First-principles data

According to SevenNet-0 (machine-learned potential), a tetragonal intermetallic Rh$_{2}$Co$_{3}$(101) slab [No. 139] (7.7 Å film) has a surface energy σ of 2.19 J/m².
According to r2SCAN meta-GGA, orthorhombic Sc$_{8}$C$_{2}$Bi$_{3}$Pb [No. 38] has an average bond length from Bi to its 9 closest atoms of 3.162 Å.
At the PET-OMat-S (machine-learned potential) level, hexagonal titanium platinum germanide (Ti$_{6}$PtGe$_{2}$) [No. 189] shows a softest optical mode frequency at q = 0 (negative if unstable) of 100.5 cm⁻¹.
At the optB88-vdW level, the (100) surface of SrAg3Ga [I4mm] (7.0 Å film) shows an E$_{vac}$ − E$_{F}$ of 3.94 eV.